DFT results

crystal, space group, functional, cell volume per atom [Å³/atom]
Cs₄HgP₂, R3̄m, SevenNet-l3i5 (machine-learned potential), 48.1
Sc₂Se₂Te, Immm, DFT-PBEsol, 25.8
BaSrBi, P4/nmm, hybrid DFT (HSE06), 42.9
In₃Ga₂PSb₄, R3m, DFT-PBEsol, 30.4
Sr₄Mg₅La, P4/mmm, DFT-PBEsol, 34.0
W₂Mo₃S₉Se, Cm, PET-OMat-S+D3(BJ) (machine-learned potential), 17.7
ZrTi₂Pt₄Si₄, Imm2, PET-OMat-S (machine-learned potential), 15.8
RhNbO₄, I4₁md, DFT (r2SCAN), 11.2
Mn2Al3Ga3, C222, DFT-PBEsol, 13.7
LaAuAs, P6₃/mmc, DFT (r2SCAN), 23.9
NiAu, P4/nmm, MACE-MPA-0 (machine-learned potential), 14.6
NbCo, Pnma, DFT-PBEsol, 13.9
Mg2ZrO4, C2/m, rigid-ion Morse (force field), 12.6
YScCu₂O₄, P3̄m1, MACE-MPA-0+D3(BJ) (machine-learned potential), 14.1
PtCuAl, P3̄m1, MACE-MPA-0 (machine-learned potential), 13.9
NiPt₃Pd₈Tl₄, I4/mmm, DFT (r2SCAN), 16.5